Simulation summary

4H-SiC in P63mc, P on C's site next to P on Si's site
functional: r²SCAN
metastable ε(2+/+) − E_v: 2.00 eV
metastable ε(+/0) − E_v: 2.08 eV